Computed values

Crystal, Symmetry, Theory, Remark, Result
UHf3C4, Pm-3m, r²SCAN, -, largest atomic moment 0.68 μB; magnetisation 0.12 T; size of the spin polarisation at Fermi level 47 %; lead of parallel spins over the best other order 15 meV per magnetic atom
TiMn6Al5, #71, r²SCAN, -, largest atomic moment 3.37 μB; magnetisation 1.24 T; size of the spin polarisation at Fermi level 33 %; lead of parallel spins over the best other order 40 meV per magnetic atom
Fe5Sb4, I4/m, r²SCAN, -, largest atomic moment 2.66 μB; magnetisation 0.83 T; size of the spin polarisation at Fermi level 24 %; lead of parallel spins over the best other order 7 meV per magnetic atom
Ca7BiGa16Se16S16, #3, r2SCANh, the magnetic order is undecided, largest atomic moment 0.32 μB; magnetisation 0.01 T